DFT results

| Crystal | Symmetry | System | Method | Remark | Substitution energy [eV] |
|---|---|---|---|---|---|
| Pd6Cu2Ge | C2/m | arsenic at the germanium position (AsGe), 1 of 4 replaced | PET-OMat-S (machine-learned potential) | - | 0.5 |
| rhombohedral bismuth iron oxide | - | gold at the bismuth position (AuBi), 1 of 8 replaced | r²SCAN+rVV10 | doubtful: it includes the strain energy of another functional's geometry | 4.5 |
| NiHgF6 | R-3 | cadmium at the mercury position (CdHg), 1 of 4 replaced | WC | doubtful: it includes the strain energy of another functional's geometry | -2.1 |
| Zr6CN | P-31c | B substituting for N, 1 in 4 | PET-MAD-S 1.6 (machine-learned potential) | - | 3.4 |
| orthorhombic barium silicide | - | zinc at the silicon position (ZnSi) (site 1 of 3), 1 of 32 replaced | SevenNet-l3i5 (machine-learned potential) | - | 0.8 |
| Zr6AuSn | Pm-3 | gallium at the tin position (GaSn), 1 of 4 replaced | r²SCAN-L | doubtful: it includes the strain energy of another functional's geometry | 0.2 |
| CaPd2PAs | I4mm | bismuth at the arsenic position (BiAs), 1 of 9 replaced | GGA-PBEsol | - | 1.1 |
| BaAu3Ga2 | P6/mmm | indium at the gold position (InAu), 1 of 18 replaced | PET-OMAD-S (machine-learned potential) | - | 0.3 |
| Mg3Ga | R-3m | germanium at the gallium position (GeGa) (site 1 of 2), 1 of 8 replaced | GGA-PBEsol | - | 0.0 |
| MoAl5 | R-3c | Zr substituting for Mo, 1 in 8 | rev-vdW-DF2 | doubtful: it includes the strain energy of another functional's geometry | -0.2 |
| Y5Ir2Ga | Fmmm | zinc at the gallium position (ZnGa), 1 of 4 replaced | r²SCAN+SOC | doubtful: it includes the strain energy of another functional's geometry | 0.7 |
| Tb2PtAl6Si4 | R-3m | gold at the platinum position (AuPt), 1 of 4 replaced | PET-OMat-S (machine-learned potential) | - | 1.5 |
| skutterudite LaRu4As12 | - | iridium at the ruthenium position (IrRu), 1 of 8 replaced | rev-vdW-DF2 | doubtful: it includes the strain energy of another functional's geometry | -0.8 |
| Pt2B | P63/mmc | bromine at the boron position (BrB), 1 of 8 replaced | r²SCAN+D3(BJ) | - | 4.3 |
| Zr3GeO8 | I-42m | sodium at the zirconium position (NaZr) (8-fold site), 1 of 6 replaced | mBEEF | doubtful: it includes the strain energy of another functional's geometry | 12.0 |
| Tl5Te2Br | I4/mcm | chlorine at the bromine position (ClBr), 1 of 4 replaced | r²SCAN+rVV10+SOC | doubtful: it includes the strain energy of another functional's geometry | -0.1 |
| HfTa5C6 | P-3m1 | tungsten at the hafnium position (WHf), 1 of 4 replaced | GGA-PBEsol | doubtful | 2.4 |
| L12 TaRh3 | - | magnesium at the tantalum position (MgTa), 1 of 8 replaced | r²SCAN | - | 1.4 |
| CaZn11 | I41/amd | silver at the zinc position (AgZn) (site 1 of 3), 1 of 22 replaced | r²SCAN-L | doubtful: it includes the strain energy of another functional's geometry | -0.2 |
| Hf3Zr2C3N2 | Cm | boron at the carbon position (BC) (site 3 of 3), 1 of 9 replaced | PET-MAD-S 1.6 (machine-learned potential) | - | 1.2 |
| wurtz-stannite Cu2HgSiS4 | - | iron at the copper position (FeCu), 1 of 8 replaced | r²SCAN | - | 0.7 |
| ZrNi6Si4 | P-6m2 | tin at the silicon position (SnSi) (6-fold site), 1 of 12 replaced | r²SCAN | - | 1.8 |
| RbLiCrO4 | P63 | Pt substituting for Li, 1 in 6 | r²SCAN | doubtful | 5.1 |
| ZrMoSeTe3 | P3m1 | antimony at the tellurium position (SbTe) (site 3 of 3), 1 of 12 replaced | rVV10 | - | 1.1 |